YMg2Pd5 intermetallic in I4/mmm, No. 139 by r2SCAN => compression modulus 120 GPa
Ca2PdGa7 intermetallic in P-4m2, No. 115 by PBEsol => compression modulus 67 GPa
Mo12Co17 intermetallic in R3m, No. 160 by r2SCAN => compression modulus 193 GPa
barium molybdenum oxide Ba3Mo2O7 in I4/mmm, No. 139 by PBEsol => compression modulus 146 GPa